HSE06 on r2SCAN+rVV10 geometries predicts that an isolated slab with 8 metal-atom layers built from bulk P42/nmc Hf0.5Zr0.5O2 in the (112) orientation (indexed on a 3.6 × 3.6 × 5.2 Å cell, Hf and Zr in alternate planes, with 1 × (O replaced by NH) on each face per 37 Å² cell) (remark: this method missed its lab check; it may have no barrier to the lower form; sensitive to the arrangement of H; only metastable; the k-mesh can miss a band edge) has an ionisation energy from the bulk band edge (mean of both faces) of 7.21 eV.